DFT results

Ta (Im-3m), (110) surface, 11.6 Å film by PBEsol => average nearest-neighbour interatomic distance 2.776 angstrom, film thickness (nucleus to nucleus) 9.069 angstrom, separation of the closest pair of atoms 2.760 angstrom
AlH3 (R-3c), (11-20) surface, 9.0 Å film by PET-MAD-S 1.6 (machine-learned potential) => γ_surf 0.68 J/m2
HfWC (11-20) surface (P3m1, trigonal), 6.2 Å film by SevenNet-0 (machine-learned potential) => γ_surf 2.46 J/m2
InAlO3 (R3c, rhombohedral) by PBEsol (remark: without LO-TO splitting) => maximum zone-center phonon frequency (no LO-TO splitting) 677 cm-1
Rb5H4Cl (001) surface (I4/mmm, tetragonal), 6.2 Å film by PBE => γ_surf 0.10 J/m2
ScAgP2S6 (P-31c, trigonal), atomically thin sheet, 2 layers by LDA => calculated band gap 1.75 eV
4H-Ag (0001) surface (P63/mmc, hexagonal), 16.9 Å film by MACE-MPA-0 (machine-learned potential) => γ_surf 0.70 J/m2; vs experimental value: Ag (Fm-3m): mean surface energy = 1.14 J/m²
TiPdSi2 (Pmn21), neutral Ti-on-Si antisite (next to 4 Pd, 4 Si and 3 Ti), 32-atom cell by r2SCAN => density of electronic states g(E) within roughly 0.4 eV on either side of the Fermi level 0.445 states/eV per atom
NiCu2Zn (P4/mmm), neutral Zn-on-Ni antisite, 32-atom cell, from the pure elements by SevenNet-0 (machine-learned potential) => E_form 0.07 eV
epsilon-Cu3Sn (100) surface (Pmmn, orthorhombic), 6.4 Å film by PBEsol => average nearest-neighbour interatomic distance 2.603 angstrom, film thickness (nucleus to nucleus) 4.739 angstrom, separation of the closest pair of atoms 2.523 angstrom
ordered WS0.5Se1.5 (P3m1, trigonal), substitutional bromine on the sulfur site (Br_S), 1 in 4 by PBE+D3(BJ) => lattice parameter a 3.251 angstrom, c 12.71 angstrom, average bond length at the dopant site (3 nearest neighbors) 2.630 angstrom, volume change per atom 0.916 %
B1 PbSe (110) surface, 11.0 Å film by revTPSS => CBM depth below vacuum 4.30 eV; vs experimental value: PbSe (Fm-3m): electron affinity = 4.2 eV
NaCd (010) surface (Pmmn, orthorhombic), 13.1 Å film by PBE+D2 (remark: doubtful) => density of electronic states g(E) within roughly 0.2 eV on either side of the Fermi level 0.291 states/eV per atom
TlGaPAs (11-20) surface (R3m, rhombohedral), 4.1 Å film by PBEsol => CBM depth below vacuum 4.02 eV
Ni3SnPbS2 (R-3m, rhombohedral) by SevenNet-0 (machine-learned potential) => formation energy -0.36 eV atom⁻¹
vacancy-ordered double perovskite Cs2HfI6, neutral vacant hafnium site (Va_Hf), 36-atom cell by B3LYP (remark: doubtful) => calculated widest gap in the density of states around EF 1.755 eV
MoSiC2 (P3m1, trigonal) by PBE => density of electronic states g(E) within roughly 0.4 eV on either side of the Fermi level 0.395 states/eV per atom
Hg2PI (R3m) by TPSS => density of electronic states g(E) within roughly 0.4 eV on either side of the Fermi level 0.066 states/eV per atom
Mo3ReS8 (Pmm2, orthorhombic) by PBE+D3(BJ) => density of electronic states g(E) within roughly 0.4 eV on either side of the Fermi level 0.242 states/eV per atom
Ta6NbC7 (R-3m), Si substituting for C (site 4 of 4), 4.76% Si by r2SCAN => density of electronic states g(E) within roughly 0.4 eV on either side of the Fermi level 0.318 states/eV per atom
NiCu3 (Pmmm, orthorhombic) by PBEsol => lattice parameter a 2.509 angstrom, length of lattice vector b 3.526 angstrom, c 5.028 angstrom, density ρ 9.305 g/cc, average nearest-neighbour interatomic distance 2.489 angstrom, separation of the closest pair of atoms 2.476 angstrom
SbGaSe2S, atomically thin sheet by PBE+D3(BJ) (remark: doubtful) => CBM depth below vacuum 4.80 eV
Zr3Ge3N8 (R-3m, rhombohedral), substitutional oxygen on the nitrogen site (O_N) (next to 3 Ge and 1 Zr), 1 in 16 by MACE-MPA-0 (machine-learned potential) => substitution energy E_sub -2.95 eV
GaAl2As3, thin (100)-oriented layer, about 8 Å thick ({110} on the underlying cubic axes), with P for the outermost As by HSE06@PBE => CBM depth below vacuum 3.90 eV